First-principles data

formula  space group  functional  remark  E_mix (ref. In4NSb3 and In4NAs3, both Pmm2) [meV/atom]
As1 In4 N1 Sb2  #6  LDA  doubtful: it includes the strain energy of another functional's geometry  -1.539